Compound; System; Method; Remark; Result
fluorinated (-111) face of monoclinic-phase HfO2 carrying 18.3 fluorine atoms per square nanometer; "surface O atom (bonded to 3 Hf; 3.2 Å below the adsorbate-free surface's top heavy atom) beside reacted InMe3 (split into C2H6In (on F) and CH3 (on Hf)), areal coverage of 0.76 per square nanometer"; r²SCAN ΔSCF on r²SCAN+rVV10 geometries; "its lab check passed, but had no case like this; the surface is metastable, as it has a lower form; other products may be lower"; "binding energy E_b of the oxygen 1s level with respect to the vacuum level of the surface without adsorbates (calibrated to one measured line) 537.53 eV; XPS chemical shift of O 1s from the substrate component -0.31 eV; O 1s BE shift from the substrate line (initial-state part only) -0.31 eV; final-state component of the O 1s CLS (referenced to the substrate line) 0.00 eV"
clean CoSi2(111) with the surface stacking sequence Si/Co/Si; "O atom (bonded to C, and to Si of the surface; one of 2 alike) of intact adsorbed CO2, areal coverage of 0.91 per square nanometer"; RPBE ΔSCF on r²SCAN+rVV10 geometries; its lab check passed, but had no case like this; BE(O 1s) relative to the Fermi edge with single-line experimental calibration 531.60 eV